DFT results

| crystal | space group | system | method | remark | result |
|---|---|---|---|---|---|
| indium gallium zinc oxide | R3m, rhombohedral | silicon atom occupying a zinc lattice site | DFT-HSE06 | further charges may be stable | transition level ε(+/2+) measured from the VBM 2.92 eV; transition level ε(+/2+) measured down from the CBM 0.11 eV; transition level ε(0/+) measured from the VBM 3.00 eV; transition level ε(0/+) measured down from the CBM 0.03 eV |
| Fr3Lu(PO4)2 | P-3m1, trigonal | hydrogen interstitial | r2SCAN with HSE06 band edges | - | transition level ε(-/+) measured from the VBM 4.35 eV; transition level ε(-/+) measured down from the CBM 1.73 eV |
| c-boron nitride | - | complex formed by a boron vacancy and a carbon atom occupying a boron lattice site | DFT-HSE06 | - | pair binding energy (positive means attraction) for (C(B)-V(B))^+ formed from C(B)^+ + V(B)^0 0.19 eV; pair binding energy (positive means attraction) for (C(B)-V(B))^0 formed from C(B)^+ + V(B)^- 1.30 eV; pair binding energy (positive means attraction) for (C(B)-V(B))^- formed from C(B)^+ + V(B)^2- 1.87 eV |
| zinc blende ZnSe | - | hydrogen diffusing interstitially, +1 charge state | RPA+ on r2SCAN's orbitals | this method missed its lab check | 3D migration barrier 0.60 eV |